Computed values

According to RPBE, the (100) surface of Eu$_{3}$HgO [Pm$\bar{3}$m] has a RPBE-calculated nitrogen adsorption energy ΔE_N* of -0.80 eV.
According to RPBE, the (10$\bar{1}$0) surface of Cr$_{2}$GaC [P6$_{3}$/mmc] has a RPBE-calculated nitrogen adsorption energy ΔE_N* of -0.22 eV.
According to RPBE, the (100) surface of Hf$_{2}$Zr$_{2}$O [P4/mmm] has a RPBE-calculated nitrogen adsorption energy ΔE_N* of -3.40 eV.
According to RPBE, the (211) surface of Ta$_{3}$Ga$_{2}$ [P4/mbm] has a RPBE-calculated nitrogen adsorption energy ΔE_N* of -2.26 eV.
According to RPBE, HfMoSi [Pnma] has a RPBE-calculated nitrogen adsorption energy ΔE_N* of -2.21 eV.
According to RPBE, the (10$\bar{1}$0) surface of Ti$_{4}$GeN$_{3}$ [P6$_{3}$/mmc] has a RPBE-calculated nitrogen adsorption energy ΔE_N* of -0.54 eV.
According to RPBE, Sc4ZrN5 [I4/m] has a RPBE-calculated nitrogen adsorption energy ΔE_N* of 1.02 eV.
According to RPBE, the (100) surface of NaCl-type LaBi has a RPBE-calculated nitrogen adsorption energy ΔE_N* of 0.78 eV.
According to RPBE, the (210) surface of TiCuSi [Pnma] has a RPBE-calculated nitrogen adsorption energy ΔE_N* of -1.24 eV.
According to RPBE, Y$_{3}$Ge$_{7}$ [Cmmm] (remark: −0.07 eV on another face) has a RPBE-calculated nitrogen adsorption energy ΔE_N* of -0.31 eV.
According to RPBE, the (110) surface of Nb5Sb4 [I4/m] has a RPBE-calculated nitrogen adsorption energy ΔE_N* of -0.01 eV.
According to RPBE, the (211) surface of LiNi$_{4}$As$_{2}$ [P4$_{2}$/mnm] has a RPBE-calculated nitrogen adsorption energy ΔE_N* of 0.45 eV.
According to RPBE, Ac$_{2}$TlGe$_{2}$ [P4/mbm] has a RPBE-calculated nitrogen adsorption energy ΔE_N* of -0.42 eV.
At the RPBE level, the (211) surface of Th$_{2}$Hg [I4/mcm] shows a RPBE-calculated nitrogen adsorption energy ΔE_N* of -2.65 eV.
At the RPBE level, the (001) surface of SmCoAsO [P4/nmm] shows a RPBE-calculated nitrogen adsorption energy ΔE_N* of -1.12 eV.
At the RPBE level, the (001) surface of Tb$_{2}$Ta$_{2}$C$_{3}$ [C2/m] shows a RPBE-calculated nitrogen adsorption energy ΔE_N* of -2.12 eV.